| crystal | symmetry | system | theory | remark | surface energy per unit area [J m⁻²] |
|---|---|---|---|---|---|
| La3Rh2In3 | P-62m | (10-10) surface, 19.8 Å film | DFT-PBEsol | - | 1.08 |
| BaPtAuBi<sub>2</sub> | P2<sub>1</sub>/m, #11 | (100) surface plane, slab thickness = 10.0 Å | BLYP | doubtful: it includes the strain energy of another functional's geometry | 0.21 |
| BaCaSi | Pnma, #62 | (010) surface plane, slab thickness = 10.0 Å | MACE-MPA-0+D3(BJ) (machine-learned potential) | - | 0.72 |
| RhPd<sub>2</sub>In<sub>6</sub> | P-3m1, #164 | (11-20) surface plane, slab thickness = 4.5 Å | DFT-r2SCAN | - | 0.93 |
| Au<sub>2</sub>Cu<sub>2</sub>SnBi | I4mm, #107 | (100) surface plane, slab thickness = 4.2 Å | DFT-HSE06 | doubtful: it includes the strain energy of another functional's geometry | 0.65 |
| diiron silicide | P-62m, #189 | (10-10) surface plane, slab thickness = 16.7 Å | DFT-HSE06 | doubtful: it includes the strain energy of another functional's geometry | 1.84 |
| SrHfP<sub>2</sub> | R3m, #160 | (11-20) surface plane, slab thickness = 7.6 Å | DFT-r2SCAN | - | 0.95 |
| NbPtGe | Pnma, #62 | (001) surface plane, slab thickness = 11.2 Å | DFT-r2SCAN | - | 1.86 |
| CaHgI₂(112̄0) surface | R3̄m | thickness t = 15.4 Å | DFT-HSE06 | - | 0.16 |
| BaCuSi | P4/nmm, #129 | (100) surface plane, slab thickness = 6.2 Å | HSE12+SOC | doubtful: it includes the strain energy of another functional's geometry | 0.59 |
| Ruddlesden–Popper NaPrTiO<sub>4</sub> | - | (100) surface plane, slab thickness = 7.4 Å | DFT-PBEsol | - | 0.82 |
| ordered Rb<sub>0.5</sub>Li<sub>0.5</sub>Br | Immm, #71 | (100) surface plane, slab thickness = 4.3 Å | DFT-PBEsol | - | 0.16 |
| Nb<sub>5</sub>AlSn<sub>2</sub> | I4/mcm, #140 | (101) surface plane, slab thickness = 9.2 Å | DFT-r2SCAN | - | 1.91 |
| Ba3Al2Ge4 | C2/m | (010) surface, 8.7 Å film | DFT-PBEsol | - | 0.84 |
| HfZrSn | P-62m, #189 | (10-10) surface plane, slab thickness = 20.0 Å | HISS | doubtful: it includes the strain energy of another functional's geometry | 2.04 |
| Nb<sub>2</sub>WMo<sub>6</sub> | C2/m, #12 | (110) surface plane, slab thickness = 8.4 Å | PET-OMAD-S (machine-learned potential) | - | 3.24 |
| Pt2GeBi | Pbcm | (010) surface, 7.3 Å film | DFT-HSE06 | doubtful: it includes the strain energy of another functional's geometry | 0.74 |
| Pb2SnS3 | Pmmn | (100) surface, 12.4 Å film | DFT-r2SCAN | - | 0.22 |
| Ba<sub>2</sub>GaSe | Cmcm, #63 | (001) surface plane, slab thickness = 9.0 Å | vdW-DF-C09 | doubtful: it includes the strain energy of another functional's geometry | 0.81 |
| Fe<sub>3</sub>CoPt<sub>4</sub> | P4/mmm, #123 | (110) surface plane, slab thickness = 3.8 Å | DFT-PBEsol | - | 2.47 |
| Fe3Pt4Ni2 | C2/m | (100) surface, 3.9 Å film | AM05 | doubtful: it includes the strain energy of another functional's geometry | 2.63 |
| Ag<sub>2</sub>HgSiSeTe<sub>3</sub> | Cm, #8 | (010) surface plane, slab thickness = 8.8 Å | DFT-HSE06 | - | 0.24 |
| HfPo | P6<sub>3</sub>/mmc, #194 | (11-20) surface plane, slab thickness = 7.4 Å | PET-MAD-S 1.6 (machine-learned potential) | - | 0.69 |
| Nb<sub>6</sub>MoCr | I4/mmm, #139 | (100) surface plane, slab thickness = 9.0 Å | DFT-r2SCAN | doubtful: the cells may be in different spin or electronic states, so their differences needn't come from the stated change | 2.39 |